Calculated properties

At the r²SCAN+rVV10 with HSE06 band edges level, Pb2ZrTiO6(110) [I4mm] [perovskite (100)] on top of Ge(100) [Fd-3m] shows a valence-band edge of Pb2ZrTiO6 above that of Ge of -2.81 eV.
At the r²SCAN+rVV10 with HSE06 band edges level, CaMg2N2(0001) [P-3m1] on top of SiC2N4(111) [Pn-3m] shows a valence-band edge of CaMg2N2 above that of SiC2N4 of 2.43 eV and a conduction-band edge of CaMg2N2 above that of SiC2N4 of 0.174 eV.